First-principles data

Q: What does PET-MAD-S 1.6 (machine-learned potential) give for Al$_2$N$_4$ScY [P2/m]?
A: The Voigt–Reuss–Hill shear modulus is 136.7 GPa and the VRH-averaged elastic modulus E is 334.8 GPa.

Task: estimate the PET-OMat-S (machine-learned potential) result for CrO$_4$W [P$\bar{4}$2$_1$m] (remark: doubtful: it relaxed to a cell whose proportions differ from the given one's by over 8%).
Answer: Voigt–Reuss–Hill shear modulus 99.73 GPa, VRH-averaged elastic modulus E 257.6 GPa, Hill-averaged Poisson ratio 0.291, longitudinal wave speed c$_L$ in a polycrystal 6.789 km/s, isotropic aggregate V$_S$ 3.683 km/s and elastic Debye temperature θ$_D$ 545.4 K

Q: What does DFT-PBE give for cubic perovskite rubidium cadmium trichloride (constrained to the CsCdCl$_3$ lattice)?
A: The Voigt–Reuss–Hill shear modulus is 12.38 GPa, the VRH-averaged elastic modulus E is 32.22 GPa, the elastic tensor component C$_{11}$ is 47.85 GPa, the elastic tensor component C$_{12}$ is 16.71 GPa and the elastic tensor component C$_{44}$ is 10.61 GPa.

Task: estimate the PET-MAD-S 1.6+D3(BJ) (machine-learned potential) result for Cd$_3$HgSe$_6$Zn$_2$ [P3m1].
Answer: Voigt–Reuss–Hill shear modulus 17.39 GPa, VRH-averaged elastic modulus E 47.03 GPa, elastic tensor component C$_{11}$ 74.18 GPa, elastic tensor component C$_{12}$ 40.80 GPa, elastic tensor component C$_{13}$ 38.18 GPa and elastic tensor component C$_{33}$ 97.56 GPa

Task: estimate the PET-OMat-S (machine-learned potential) result for SSeZn$_2$ [P3m1].
Answer: Voigt–Reuss–Hill shear modulus 29.38 GPa, VRH-averaged elastic modulus E 76.11 GPa, elastic tensor component C$_{11}$ 103.2 GPa, elastic tensor component C$_{12}$ 46.08 GPa, elastic tensor component C$_{13}$ 34.85 GPa and elastic tensor component C$_{33}$ 120.4 GPa

Task: estimate the MACE-MPA-0 (machine-learned potential) result for N$_2$VZr [P4/mmm] (remark: not the ground state).
Answer: Voigt–Reuss–Hill shear modulus 100.7 GPa, VRH-averaged elastic modulus E 263.7 GPa, elastic tensor component C$_{11}$ 364.9 GPa, elastic tensor component C$_{12}$ 171.3 GPa, elastic tensor component C$_{13}$ 144.4 GPa and elastic tensor component C$_{33}$ 421.4 GPa

Q: What does GFN1-xTB (tight binding) give for SnSi3 [P3m1]?
A: The Voigt–Reuss–Hill shear modulus is 30.86 GPa, the VRH-averaged elastic modulus E is 81.26 GPa, the elastic tensor component C$_{11}$ is 116.1 GPa, the elastic tensor component C$_{12}$ is 51.57 GPa, the elastic tensor component C$_{13}$ is 45.40 GPa and the elastic tensor component C$_{33}$ is 151.3 GPa.

Task: estimate the MACE-MPA-0 (machine-learned potential) result for MoTl$_6$ [Fm$\bar{3}$m].
Answer: Voigt–Reuss–Hill shear modulus 6.60 GPa, VRH-averaged elastic modulus E 18.57 GPa, elastic tensor component C$_{11}$ 38.63 GPa, elastic tensor component C$_{12}$ 30.38 GPa and elastic tensor component C$_{44}$ 9.05 GPa

Q: What does PET-OMat-S (machine-learned potential) give for rubidium tribromoplumbate (RbPbBr$_3$) [Pm$\bar{3}$m] (pressurized to 2 GPa)?
A: The Voigt–Reuss–Hill shear modulus is 8.41 GPa, the VRH-averaged elastic modulus E is 22.88 GPa, the elastic tensor component C$_{11}$ is 62.84 GPa, the elastic tensor component C$_{12}$ is 9.44 GPa, the elastic tensor component C$_{44}$ is 2.85 GPa and the Hill-averaged Poisson ratio is 0.360.

Q: What does optB88-vdW give for Mo2S3Se [P3m1]?
A: The Voigt–Reuss–Hill shear modulus is 35.98 GPa, the VRH-averaged elastic modulus E is 89.29 GPa, the elastic tensor component C$_{11}$ is 206.8 GPa, the elastic tensor component C$_{12}$ is 55.07 GPa and the elastic tensor component C$_{13}$ is 12.88 GPa.

Q: What does MACE-MPA-0 (machine-learned potential) give for LuTaO4 [Cmmm]?
A: The Voigt–Reuss–Hill shear modulus is 84.25 GPa, the VRH-averaged elastic modulus E is 218.9 GPa, the Hill-averaged Poisson ratio is 0.299, the longitudinal wave speed c$_L$ in a polycrystal is 5.724 km/s, the isotropic aggregate V$_S$ is 3.064 km/s and the elastic Debye temperature θ$_D$ is 433.9 K.

Q: What does EAM (force field) give for NiPd [P$\bar{6}$m2]?
A: The Voigt–Reuss–Hill shear modulus is 45.73 GPa, the VRH-averaged elastic modulus E is 124.7 GPa, the elastic tensor component C$_{11}$ is 228.4 GPa, the elastic tensor component C$_{12}$ is 136.7 GPa, the elastic tensor component C$_{13}$ is 98.59 GPa and the elastic tensor component C$_{33}$ is 245.6 GPa.